First-principles data

r2SCAN+U predicts that a cubic Pt2In2O7(211) slab [Fd-3m] (remark: may be polar) has a surface formation energy of 2.16 J m⁻².
r²SCAN predicts that a monoclinic Ti7Si16TeO48(100) slab [P2] has a surface formation energy of 0.61 J m⁻².
r²SCAN predicts that the (001) surface of Ru2GeSi [Pmma] has a surface formation energy of 0.99 J m⁻².
r²SCAN predicts that a tetragonal Ga3BAs4(110) slab [I-42m] has a surface formation energy of 0.79 J m⁻².
r²SCAN predicts that the (10-11) surface of La3Y2Ge3 [P63/mcm] has a surface formation energy of 0.96 J m⁻².
r²SCAN gives the (010) surface of CsRb11(OCN)12 [C2] a surface formation energy of 0.27 J m⁻².
r²SCAN gives the (010) face of anduoite (ruthenium diarsenide) a surface formation energy of 1.44 J m⁻².
r²SCAN predicts that an orthorhombic LaNiGe2(110) slab [Cmcm] (NSP calculation) has a surface formation energy of 1.18 J m⁻².